First-principles data

Pb3MgS4 (space group Amm2) / HSE06 / theoretical energy gap: 1.28 eV
Tl3BiTe4 (space group I4/mmm) / HSE06 / density of states within about 0.2 eV of the Fermi energy: 0.455 states/eV per atom
Ge5Sn (space group P3m1) / PET-OMat-S (machine-learned potential) / cell volume per atom: 26.0 Å³/atom
Mg3GeS4 (space group I-42m), on the lattice of Mg3GeSe4 / r2SCAN (remark: without LO-TO splitting) / maximum zone-center phonon frequency (no LO-TO splitting): 268 cm⁻¹
ZrAuAl (space group P63/mmc), uniaxially strained by +3% along [11-20], zero transverse strain / PBEsol / density of states within about 0.2 eV of the Fermi energy: 0.837 states/eV per atom / total energy per atom referenced to zero strain: 11.89 meV atom⁻¹ / longitudinal stress in uniaxial tension (+) or compression (−): 6.986 GPa
Nb3Ru (space group P4/mmm) / r2SCAN / density of states within about 0.2 eV of the Fermi energy: 0.513 states/eV per atom / ⟨v_F⟩: 5.809 10⁵ m/s / ħω_p (directional average): 6.030 eV / free-carrier plasma energy in the ab plane: 6.160 eV / intraband plasma energy for polarisation parallel to the c axis: 5.762 eV / orientation-averaged ρλ product: 9.951 10⁻¹⁶ Ω m²
LiBa2AgBr6 (space group R3) / PBEsol (remark: without LO-TO splitting) / maximum zone-center phonon frequency (no LO-TO splitting): 232 cm⁻¹
In3AlNP3 (space group Cm), shear strain of +5.4% between the [001] and [010] directions / PBEsol (remark: without LO-TO splitting) / maximum zone-center phonon frequency (no LO-TO splitting): 480 cm⁻¹
V3Al (space group Cmmm) / SevenNet-l3i5 (machine-learned potential) / heat of formation: -0.10 eV atom⁻¹
Cd2Ag3 (space group Immm), uniaxially strained by -4.5% along [001] / r2SCAN / density of states within about 0.2 eV of the Fermi energy: 0.268 states/eV per atom / total energy per atom referenced to zero strain: 10.17 meV atom⁻¹ / longitudinal stress in uniaxial tension (+) or compression (−): -4.160 GPa
In2Ga2As3Sb (space group P3m1), -0.5% biaxial strain in the (0001) plane / GFN1-xTB (tight binding) (remark: without LO-TO splitting) / maximum zone-center phonon frequency (no LO-TO splitting): 250 cm⁻¹
Ca2Ag3 (space group P-3m1) / HSE06 / density of states within about 0.2 eV of the Fermi energy: 0.450 states/eV per atom
KLaO2 (space group P63/mmc) / r2SCANh / theoretical energy gap: 5.04 eV
Li5PS (space group P4/mmm), uniaxially strained by -0.8% along [001] / PBEsol / cell volume per atom: 13.8 Å³/atom
InGa3As2Sb2 (space group Amm2), pressure: 4 GPa / PET-OMAD-S (machine-learned potential) / frequency of the lowest Γ-point optical mode (negative values denote imaginary frequencies): 29.64 cm⁻¹
ScGa2AlN4 (space group Amm2), +1.5% uniaxial strain along [100] / WC / theoretical energy gap: 2.23 eV